## SrIrGe3 (space group I4mm), neutral Ir vacancy, 25-atom cell
DFT-r2SCAN results
average nearest-neighbor outward relaxation at the defect site: 0.040 Å
maximum change in position of a host atom: 0.179 Å